Calculated properties

DFT (r2SCAN) gives TaNbP2 (space group Imm2) (Imm2 order with 17% unlike pairs) a cell parameter a of 3.326 Å, a unit cell dimension b of 3.330 Å, a unit cell dimension c of 34.33 Å, a mass density of 8.798 g/cm³ and a ⟨dNN⟩ of 2.533 Å.